With r2SCAN meta-GGA, we obtain for ZnRu2O6 [P42/mnm] a band gap pressure coefficient of -11.3 meV/GPa, a theoretical dE_g/d ln V of 2.35 eV, a theoretical slope of the minimum direct gap vs. ln(V/V0) of 2.48 eV, a volume scaling exponent of the magnetic moment of 0.81 and a bulk modulus B of 208 GPa.

With r2SCAN meta-GGA, we obtain for LaBS3 [P21/m, #11] a band gap pressure coefficient of -76.2 meV/GPa, a theoretical dE_g/d ln V of 3.20 eV, a theoretical slope of the minimum direct gap vs. ln(V/V0) of 3.19 eV and a bulk modulus B of 42.0 GPa.

With r2SCAN meta-GGA, we obtain for SnTaNbO6 [P-31c, #163] a band gap pressure coefficient of -93.1 meV/GPa, a theoretical dE_g/d ln V of 7.96 eV, a theoretical slope of the minimum direct gap vs. ln(V/V0) of 7.66 eV and a bulk modulus B of 85.5 GPa.

With r²SCAN+rVV10, we obtain for MgZnTe2 [Cm, #8] a band gap pressure coefficient of 78.5 meV/GPa, a theoretical dE_g/d ln V of -3.47 eV, a theoretical slope of the minimum direct gap vs. ln(V/V0) of -3.47 eV and a bulk modulus B of 44.3 GPa.